Calculated properties

[r²SCAN] hexagonal La3Pt2CuIn3 (space group P-62m, #189), +3% shear strain between [0001] and [1-100]: mean distance to the nearest neighbour = 2.909 Å, shortest distance from In to its first shell of neighbours = 2.732 Å, longest distance from In to its first shell of neighbours = 3.538 Å
[r²SCAN] rhombohedral Pd3NiSn2Sb6 (space group R-3, #148), +1.5% biaxial strain in the (10-10) plane, other dimensions held: mean distance to the nearest neighbour = 2.657 Å, shortest distance from Sn to its first shell of neighbours = 2.696 Å, longest distance from Sn to its first shell of neighbours = 2.912 Å
[r²SCAN] trigonal Sn3As2Se6 (space group P-31m, #162), on the lattice of Sn3Sb2Se6: mean distance to the nearest neighbour = 2.855 Å, mean distance from the As site to its 6 nearest neighbours = 2.784 Å
[r²SCAN] cubic Cr2Ir (space group Fd-3m, #227), +1% biaxial strain in the (001) plane, other dimensions held: mean distance to the nearest neighbour = 2.489 Å, shortest distance from Ir to its first shell of neighbours = 2.754 Å, longest distance from Ir to its first shell of neighbours = 2.891 Å